Calculated properties

YAP (yttrium orthoaluminate), (100) slab, 8.0 Å film / revPBE / electron affinity 2.5 eV
(001)-oriented TiGeSi surface (C2/c), 8.7 Å film / GGA-PBE / mean distance to the nearest neighbour 2.533 Å / distance between the film's outermost nuclei 6.966 Å / shortest distance between two atoms 2.440 Å